At the r2SCAN+rVV10 level, the reaction Zn-O + CH3OH → Zn-OCH3 + H-O of one molecule with one Zn-O bond in amorphous InGaZnO₄ network (at one 1.99 Å bond picked for a low product, with the attacked Zn bonded to 5 O, and the leaving O to 1 Ga, 2 Zn and 1 In at angles of 88°, 104° and 137° to the bond, in the product) (remark: a learned potential made the glass; other bonds change too; the molecule splits at another bond first; the attacked bond doesn't fully break) shows a net Bader charge of the zinc atom under attack of 1.32 e, an atoms-in-molecules (AIM) net charge of the leaving oxygen of -1.32 e, a partial charge (Bader) on the molecule's O of -1.23 e and a Bader charge of the transferred hydrogen of 0.65 e.
At the HSE06 ΔSCF on r2SCAN geometries level, a defect pair of a substitutional gold atom and sodium in an interstitial position (Au(Si)–Naᵢ) in diamond cubic silicon (#227) (charge -2, atom: Na with 9 Si at 2.52 to 2.76 Å and 1 Au at 2.55 Å, part of the defect) (remark: such values missed their lab check, which had only other elements; one k-point can split like atoms by about 0.3 eV) shows a Na 1s BE shift referenced to the Na_i defect with charge +1 of -1.71 eV.
According to r2SCAN+rVV10, the removal of one surface atom as SiCl4(g) on α-quartz SiO2(10-10) with 7.6 vicinal silanols per nm², after adsorbing 6.1 HCl per nm² (surface area of 1.31 nm² per cell) (remark: not checked against measurements; an upper bound) has a ΔE_removal at the most favorable site found, with any ligands drawn from the surface of 5.10 eV.
According to RPBE, interstitial C next to a vacancy of Al in Al5W (P6322) (vacancy on the 2b Al site) (remark: not checked against measurements) has a ΔE_f relative to the most stable C site (Al-rich limit set by E_f = 0 for a native defect) of 1.26 eV, a ΔE_f relative to the most stable C site (W-rich limit set by E_f = 0 for a native defect) of 0.78 eV and a formation energy relative to the most stable C site, at the midpoint of the chemical potential range of 1.02 eV.